First-principles data

Crystal; System; Method; Remark; Final-state energy relative to the isolated neutral passivated site and gas-phase H2 [eV]
an N dangling bond (backed by two Al and one Ga) near the interface of Si3N4 on the polar faces of Al0.25Ga0.75N; 0.8 Å into the Al0.25Ga0.75N from interface 2, the N face, (000-1), of Al0.25Ga0.75N against Si3N4, total charge 0, reaction: N-H + H′2 → N-H′ + HH′; RPBE; "one path at one site in one model; an end point may not be fully relaxed; the path dips below its end; not checked against measurements"; 0.78